Computed values

Q: What does PBEsol on r2SCAN+rVV10 geometries give for the Pt(111)/w-Al0.67Sc0.33N(0001)/Pt(111) capacitor in short circuit (8 cation planes thick, ordered alloy with zigzag chains of the rarer cation, fcc Pt strained to fit the film, single domain, with 1/3 F added for each outermost cation at its top interface, polarized away from the top interface) (remark: the same calculation in HSE06 missed its lab check; an interface reacted)?
A: The electron barrier (interface that the polarization points away from) is 1.75 eV, the electron barrier (interface that the polarization points toward) is 1.86 eV, the hole barrier (interface that the polarization points away from) is 1.11 eV and the hole barrier (interface that the polarization points toward) is 1.00 eV.

Q: What does PBEsol on HSE06 geometries give for a carbon atom occupying a nitrogen lattice site adjacent to a carbon atom occupying a nitrogen lattice site in 2H-AlN (charge +1, spin 1/2, about Cs symmetry, nucleus: N with 4 Al at 1.86 to 1.90 Å, 3.16 Å from the atom with the most spin, mean of 2 alike) (remark: this charge is never the stable one)?
A: The isotropic ¹⁴N hyperfine coupling a is 4.20 MHz, the axial ¹⁴N hyperfine coupling b (A∥ = a + 2b) is 1.43 MHz, the quadrupole coupling eQVzz/h of ¹⁴N is -0.32 MHz and the net spin on the atom (in its Voronoi cell) is 0.027 electrons.

Q: What does r2SCAN ΔSCF on r2SCAN+rVV10 geometries give for a Ta atom (bonded to 5 F, and to O of the surface) of intact adsorbed TaF5 on silylated SiO2 (α-cristobalite, (101) face) with 2.4 –OSi(CH₃)₃ and 2.4 residual OH per nm² (surface coverage 0.61 nm⁻²) (remark: not checked against measurements; one of several forms of this termination; less sure for a transition metal in a compound)?
A: The initial-state part of the Ta 4f7/2 shift (relative to Ta bonded to 5 F in gaseous TaF5) is -0.96 eV.

Task: estimate the r2SCAN on HSE06 geometries result for Cu on Ge's site in rutile GeO2 in P42/mnm (charge -2, spin 1/2, about C2h symmetry, nucleus: Ge with 6 O at 1.83 to 1.96 Å, 3.38 Å from the atom with the most spin, mean of 2 alike) (remark: the sign means little, as η is near 1).
Answer: quadrupole coupling eQVzz/h of ⁷³Ge -8.98 MHz

Task: estimate the HSE06 ΔSCF on r2SCAN geometries result for a tantalum atom occupying a gallium lattice site in zinc-blende GaP in F-43m, #216 (charge +2, atom: Ga with 4 P at 2.35 to 2.43 Å, 3.9 Å from the defect) (remark: such values missed their lab check, which had only other elements; one k-point can split like atoms by about 0.3 eV).
Answer: core-level Ga 2p binding-energy shift (relative to the perfect crystal) 0.65 eV

Task: estimate the HSE06 result for an oxygen atom occupying a nitrogen lattice site adjacent to a boron vacancy in hexagonal BN (charge state 0, total spin S = 1, near-C₂ᵥ symmetry, experimental lattice constants).
Answer: net spin on all the B atoms 0.04 electrons, net spin on all the N atoms 1.92 electrons and net spin on all the O atoms 0.04 electrons

Task: estimate the HSE06-D3(BJ)//r2SCAN+rVV10 result for the etch step (*Ge)GeBr3 + HCl(g) → *GeH + GeBr3Cl(g) (HCl breaking the last Ge-Ge back bond) on Ge(111), with one H on each top Ge atom (1.25 nm² cell) (remark: r2SCAN+rVV10 missed its lab check on barriers; a barrierless path may exist).
Answer: activation barrier (from the adsorbed state) 2.48 eV, transition-state energy (relative to the separated reactants) 2.20 eV, reverse barrier (from the adsorbed products) 1.96 eV and overall barrier (largest rise from any state to a later one, desorption included) 2.48 eV

Task: estimate the rev-vdW-DF2 result for the reaction Rh(C2H4)2(acac)* → Rh(CH3C(O)CHC(CH2)O)(C2H4)2* + H* on Rh(111) precovered with 10.2 O per nm² (1.57 nm² cell, acac: acetylacetonate) (remark: this method missed its lab check on clean surfaces' barriers; it binds differently on the clean surface).
Answer: energy of the transition state less that on the clean surface, both relative to the gas 1.75 eV

Task: estimate the HSE06 on r2SCAN geometries result for an O atom (bonded to 4 In at 2.09 to 2.46 Å) in amorphous In-Ga-O with In:Ga = 2:1 (defect-free, melt-quenched sample 6) (remark: such values missed their lab check; a learned potential made the glass).
Answer: quadrupole coupling C_Q of ¹⁷O -2.99 MHz

Q: What does r²SCAN give for a selenium vacancy adjacent to a hydrogen interstitial defect in 2H-WSe2 (2H polytype, at the measured lattice, charge 0, Cs symmetry, local vibrational mode: the 2nd highest of 3, an asymmetric W-H-W stretch)?
A: The isotope shift of the harmonic wavenumber (D in place of the defect's H) is -339.7 cm-1 and the harmonic H/D wavenumber ratio (D in place of the defect's H) is 1.410.

Q: What does optB88-vdW//rev-vdW-DF2 give for SiH3SiHSiH3 on Co/Si-terminated CoSi(100) with preadsorbed acac (2.6 nm⁻²) (1.56 nm² cell, acac: acetylacetonate) (remark: the same calculation in rev-vdW-DF2 missed its lab check on clean surfaces)?
A: The formation energy (against SiH4(g) and H2(g)) is -1.02 eV.

Task: estimate the harmonic transition-state theory on rev-vdW-DF2 result for SiI3OC(CH3)(CHC(CH3)(O))* → SiI2OC(CH3)(CHC(CH3)(O))* + I* on Co/Si-terminated CoSi2(110) (remark: this method missed its lab check on barriers; a lower, chelated state may have been missed; the saddle has no imaginary mode on a rigid slab).
Answer: log10 of the forward rate constant in s⁻¹ (200 °C) 10.6, log10 of the forward rate constant in s⁻¹ (300 °C) 11.0 and log10 of the forward rate constant in s⁻¹ (400 °C) 11.3